First-principles data

r2SCAN run on baddeleyite-type HfO2, Ca incorporated on the Hf sublattice paired with Al incorporated on the Hf sublattice (Ca_Hf–Al_Hf) (remark: the host may rearrange around Al_Hf–Ca_Hf(0); the host may rearrange around Ca_Hf(0)) finished: binding energy for Al_Hf^{0} + Ca_Hf^{0} -> (Al_Hf-Ca_Hf)^{0} (isolated defects minus complex) = 1.14 eV